First-principles data

transition-state theory on rev-vdW-DF2//r2SCAN+rVV10 (no better than guessing on published processes) predicts that the initial uptake of RuO4 with no inhibitor on bare Ru(0001) versus α-cristobalite SiO2(101) with 4.9 OCH3 per nm² (at 10 Pa precursor) (remark: this method missed its lab check on sticking probabilities; first steps on ideal surfaces, not a film's selectivity; this approach missed its lab check on selectivity; uptake on Ru(0001) may be too high) has a log10 of the uptake rate on Ru(0001) over that on methoxylated cristobalite (150 °C) of 10.9, a log10 of the uptake rate on Ru(0001) over that on methoxylated cristobalite (250 °C) of 9.7 and a log10 of the uptake rate on Ru(0001) over that on methoxylated cristobalite (350 °C) of 8.9.